Computed values

Calculations on SbTeSe3 (P21/m) with r2SCAN+rVV10, with independent particles yield an extinction coefficient k of the film at 193 nm of 1.36 and an optical constant n of the film at a wavelength of 193 nm of 1.20. With r2SCAN with the gap of HSE06, with independent particles, we obtain for La3Si6N11 (P4bm) an extinction coefficient k of the film at 193 nm of 0.88 and an optical constant n of the film at a wavelength of 193 nm of 2.63. With r2SCAN with the gap of HSE06, with independent particles, we obtain for Sr-hardystonite (Sr2ZnSi2O7) an extinction coefficient k of the film at 193 nm of 0.02 and an optical constant n of the film at a wavelength of 193 nm of 1.88. With r2SCAN, with independent particles, we obtain for Gd3Pt (Pnma) an extinction coefficient k of the film at 193 nm of 1.54, an optical constant n of the film at a wavelength of 193 nm of 1.27 and a layer thickness d (OD = 3, λ = 193 nm) of 72 nm. Calculations on FeCo3Al2 (P4/mmm) with r2SCAN+rVV10, with independent particles yield an extinction coefficient k of the film at 193 nm of 1.94 and an optical constant n of the film at a wavelength of 193 nm of 2.11. Calculations on Mg(IO3)2 (P21) with r2SCAN+U with the gap of HSE06, with independent particles yield an extinction coefficient k of the film at 193 nm of 0.91 and an optical constant n of the film at a wavelength of 193 nm of 2.40. Calculations on Ba2BiO4 (I4/mmm) with r2SCAN, with independent particles yield an extinction coefficient k of the film at 193 nm of 1.00, an optical constant n of the film at a wavelength of 193 nm of 2.06 and a layer thickness d (OD = 3, λ = 193 nm) of 105 nm. Calculations on Heusler Pd2MnSn with r2SCAN, with independent particles yield an extinction coefficient k of the film at 193 nm of 1.68, an optical constant n of the film at a wavelength of 193 nm of 1.70 and a layer thickness d (OD = 3, λ = 193 nm) of 64 nm. Calculations on Gd2In5 (Cmmm) with r2SCAN, with independent particles yield an extinction coefficient k of the film at 193 nm of 2.15, an optical constant n of the film at a wavelength of 193 nm of 0.80 and a layer thickness d (OD = 3, λ = 193 nm) of 53 nm. Calculations on LaMg4Tl2 (P42/mnm) with r2SCAN, with independent particles yield an extinction coefficient k of the film at 193 nm of 1.78 and an optical constant n of the film at a wavelength of 193 nm of 0.41. With r2SCAN, with independent particles, we obtain for FeIr4Al5 (P4/mmm) an extinction coefficient k of the film at 193 nm of 1.35 and an optical constant n of the film at a wavelength of 193 nm of 2.33. Calculations on Sc3Sn (P63/mmc) with r2SCAN, with independent particles yield an extinction coefficient k of the film at 193 nm of 2.37, an optical constant n of the film at a wavelength of 193 nm of 1.24 and a layer thickness d (OD = 3, λ = 193 nm) of 47 nm. With r2SCAN, with independent particles, we obtain for V2BC (Cmcm) an extinction coefficient k of the film at 193 nm of 2.49, an optical constant n of the film at a wavelength of 193 nm of 1.93 and a layer thickness d (OD = 3, λ = 193 nm) of 42 nm. Calculations on PbSi3 (P-4m2) with r2SCAN, with independent particles yield an extinction coefficient k of the film at 193 nm of 2.44, an optical constant n of the film at a wavelength of 193 nm of 0.82 and a layer thickness d (OD = 3, λ = 193 nm) of 47 nm. With r2SCAN, with independent particles, we obtain for WMo2NiB3 (Cmcm) an extinction coefficient k of the film at 193 nm of 2.42, an optical constant n of the film at a wavelength of 193 nm of 2.02 and a layer thickness d (OD = 3, λ = 193 nm) of 43 nm. With r2SCAN, with independent particles, we obtain for Ti5H (Cmmm) an extinction coefficient k of the film at 193 nm of 1.47 and an optical constant n of the film at a wavelength of 193 nm of 1.13.